Task: estimate the r²SCAN result for an O atom (bonded to 1 In, 1 Ga and 1 Zn; 3.53 Å from the defect) at interstitial H (charge +1; as a hydroxyl; nearest metals Zn at 2.4 Å, Zn at 2.5 Å, In at 2.6 Å, Ga at 2.9 Å and In at 3.0 Å) in a-InGaZnO₄ (cooling rate 3 K/ps) (remark: such values missed their lab check; a learned potential made the glass; includes a lasting rearrangement of the glass).
Answer: quadrupole coupling C_Q of ¹⁷O 4.57 MHz and field-gradient asymmetry η 0.86